{"compound": "KBa", "space_group": "Pm-3m", "method": "r2SCAN+D3(BJ)", "density of states within about 0.4 eV of the Fermi level [states/eV per atom]": 1.407}
{"compound": "Tl9ScLa2", "space_group": "P-3m1", "method": "LDA", "density of states within about 0.4 eV of the Fermi level [states/eV per atom]": 0.539}
{"compound": "B33 ZrNi", "space_group": "Cmcm", "system": "W substituting for Zr, 1 in 12", "method": "optB88-vdW", "density of states within about 0.4 eV of the Fermi level [states/eV per atom]": 0.887}
{"compound": "TaZr2C", "space_group": "P63/mmc", "system": "oxygen incorporated on the carbon sublattice, 12.5% O", "method": "PBE", "density of states within about 0.4 eV of the Fermi level [states/eV per atom]": 0.831}
{"compound": "R8 germanium", "space_group": "R-3", "system": "substitutional phosphorus (site 2 of 2), 1 in 32", "method": "vdW-DF-C09", "density of states within about 0.4 eV of the Fermi level [states/eV per atom]": 0.187}
{"compound": "Sn3Au3CuAg", "space_group": "Pm", "method": "PBE", "density of states within about 0.4 eV of the Fermi level [states/eV per atom]": 0.428}
{"compound": "TaHf4S6Te4", "space_group": "P-3m1", "method": "rVV10", "density of states within about 0.4 eV of the Fermi level [states/eV per atom]": 0.353}
{"compound": "Ti2ZrHfN4", "space_group": "P-1", "system": "bismuth incorporated on the titanium sublattice, 1 in 8", "method": "PBEsol", "density of states within about 0.4 eV of the Fermi level [states/eV per atom]": 0.378}
{"compound": "SnCdZn3Ag3", "space_group": "Pmm2", "method": "LDA", "density of states within about 0.4 eV of the Fermi level [states/eV per atom]": 0.291}
{"compound": "Cu2NF", "space_group": "P-4m2", "system": "neutral fluorine vacancy, 32-atom cell", "method": "PBE", "density of states within about 0.4 eV of the Fermi level [states/eV per atom]": 0.376}
{"compound": "AlB2-type yttrium diboride", "system": "chlorine incorporated on the boron sublattice, under -1% of biaxial strain in the (0001) plane, 1 in 16", "method": "PBE", "density of states within about 0.4 eV of the Fermi level [states/eV per atom]": 0.265}
{"compound": "Li2RhGa", "space_group": "F-43m", "method": "PBE", "density of states within about 0.4 eV of the Fermi level [states/eV per atom]": 0.331}